gas-phase dissociation GaBr3(SMe2) → GaBr2(SMe2) + Br by ωB97M-V//ωB97X-D3(BJ) (remark: not checked against measurements) => dissociation energy at 0 K 3.68 eV
gas-phase dissociation ZnMe2(NH3) → ZnMe(NH3) + CH3 by B2GP-PLYP-D3(BJ)//ωB97X-D3(BJ) (remark: not checked against measurements) => dissociation energy at 0 K 3.11 eV